MnPd₂ intermetallic in Immm (compare: structure) was studied in DFT (PBEsol), where its volume in PBEsol equals 14.15 Å³ per atom, its formation energy in PBEsol equals -0.163 eV per atom and its largest moment on an atom in PBEsol equals 3.64 μB.
Cd₂AuGaTe₄ (cadmium gold gallium telluride) in I-42m was studied in r2SCAN+rVV10, where its shear modulus equals 16 GPa and its Young's modulus equals 44 GPa.